Simulation summary

- K2SiP2 (Ibam): DD-r2SCANH excess of the least direct gap over the band gap by DD-r2SCANH 0.55 eV
- InGeTe3 (P-31m): r2SCAN+rVV10 calculated least direct gap 0.97 eV
- layered α-lithium aluminium oxide: r2SCAN+D4 calculated band gap 7.57 eV
- MgBeB2O5 (P21/c), temperature: 300: r2SCAN mean lattice thermal conductivity with one isotope of each element at 300 K by the Boltzmann equation in r2SCAN 9.41 W/(m K), share of the heat-carrying phonons' scattering that is by four-phonon collisions at 300 K by the Boltzmann equation in r2SCAN 9 %, free path beyond which half of the heat is carried at 300 K by the Boltzmann equation in r2SCAN 33.6 nm
- CsGeCl3 (R3m): r2SCAN density 1.72 g/cm³, cohesive energy 3.15 eV/atom; vs experiment: CsGeCl3 (hexagonal): density 3.15 g/cm³ (298 K)
- BiSbS2I2 (Pmn21): r2SCAN electronic permittivity by r2SCAN 8.87
- NiBi6Br (Cm): r2SCAN density 8.83 g/cm³, energy above competing phases 42 meV/atom, cohesive energy 2.56 eV/atom, states at Fermi level 0.27 per eV per atom
- CsAlP2O7 (P21/c): r2SCAN electronic permittivity 2.62
- CaAlSi3 (P3m1): r2SCAN volume 20.5 Å³/atom
- Ti2PTe2 (R-3m): optB86b-vdW density 5.85 g/cm³, energy above competing phases -18 meV/atom, states at Fermi level 0.48 per eV per atom
- Ca3GeN (Pnma): r2SCAN+rVV10 spin polarisation of the current, negative for the minority spin 0.0 %, root-mean-square Fermi velocity 6.48 10⁵ m/s, lowest plasma frequency of any direction 0.30 eV, resistivity times mean free path 51.1 10⁻¹⁶ Ω m², resistivity times mean free path, along the best axis 18.4 10⁻¹⁶ Ω m², highest plasma frequency 5.09 eV
- Bi2ZrB2O8 (R-3m): r2SCAN+rVV10 (remark: without LO-TO splitting) top optical phonon 993 cm-1
- La2HgH2 (I4/mmm): r2SCAN calculated band gap 0.00 eV
- Bi2ClF5 (Cm): vdW-DF-cx density 6.93 g/cm³, energy above competing phases 63 meV/atom
- NaTa(BO3)2 (R-3), temperature: 300: r2SCAN lattice thermal conductivity in its best direction at 300 K by the Boltzmann equation in r2SCAN 8.51 W/(m K), lattice thermal conductivity in r2SCAN at 300 K in the worst direction 2.19 W/(m K), ratio of the lattice thermal conductivity in r2SCAN at 300 K in the best direction to that in the worst 3.9, mean lattice thermal conductivity with one isotope of each element at 300 K by the Boltzmann equation in r2SCAN 6.47 W/(m K), mean width of the phonons, as a share of their frequency, in r2SCAN at 300 K 2.3 %, share of the lattice thermal conductivity that is tunnelling between modes at 300 K by the Boltzmann equation in r2SCAN 3 %
- C15b MgCu4Sn: r2SCAN, for the best-conducting or the mean polarisation photon energy at which transitions between bands give an ε2 of 1 for the best-conducting or the mean polarisation 0.61 eV
- Y2RhH2 (I4/mmm): r2SCAN resistivity at 300 K of a square wire 8 nm wide in r2SCAN 18.2 μΩ cm
- CsBa2GeS4Cl (P21/c): r2SCAN electronic permittivity 4.16
- ordered Ga0.5Al0.5Br2 (I41/a): HSE06 calculated band gap 4.37 eV
- IrPS (Pca21): HSE06 volume 14.9 Å³/atom
- KCuIn2S4 (I-4m2): r2SCAN density 4.02 g/cm³
- copper monobromide-IV: optB86b-vdW net moment 0.00 μB/atom
- K2PoI6 (Fm-3m): r2SCAN+rVV10 with independent particles and r2SCAN+rVV10's gap, where absorption reaches 1 per μm (remark: by direct transitions alone, 0.38 eV above the indirect gap) photon energy at which absorption reaches 1 per μm 2.00 eV
- BaGe2Se5 (Fd-3m): an independent-particle absorption spectrum (r2SCAN+rVV10, shifted to HSE06's gap) birefringence at 589 nm 0.000